DFT results

With r²SCAN, we obtain for Cr4AlC2P in P-6m2 a field gradient Vzz (Al) of -3.63 ×10²¹ V/m², a field gradient's asymmetry (Al) of 0.13, a quadrupole coupling size (Al) of 12.9 MHz, a highest NQR line (Al) of 3.84 MHz, a field gradient Vzz (C) of 0.50 ×10²¹ V/m² and a field gradient's asymmetry (C) of 0.39.
With r²SCAN, we obtain for monoclinic Sr₂CrNpS₆ in P2₁/c, monoclinic a field gradient Vzz (Sr) of -2.36 ×10²¹ V/m², a field gradient's asymmetry (Sr) of 0.30, a quadrupole coupling size (Sr) of 17.4 MHz, a highest NQR line (Sr) of 2.88 MHz, a field gradient Vzz (Cr) of 0.85 ×10²¹ V/m² and a field gradient's asymmetry (Cr) of 0.25.
Calculations on Sc6MnGa2 in P-62m with r²SCAN yield a field gradient Vzz (Mn) of 4.73 ×10²¹ V/m², a field gradient's asymmetry (Mn) of 0.00, a quadrupole coupling size (Mn) of 37.7 MHz, a highest NQR line (Mn) of 11.3 MHz, a field gradient Vzz (Ga) of 10.7 ×10²¹ V/m² and a field gradient's asymmetry (Ga) of 0.00.
With r2SCAN+rVV10, we obtain for monoclinic Cs₂AcBiS₄ in P2/m, monoclinic a field gradient Vzz (Bi) of -2.81 ×10²¹ V/m², a field gradient's asymmetry (Bi) of 0.99, a quadrupole coupling size (Bi) of 28.6 MHz, a highest NQR line (Bi) of 4.37 MHz, a field gradient Vzz (Ac) of 17.7 ×10²¹ V/m² and a field gradient's asymmetry (Ac) of 0.37.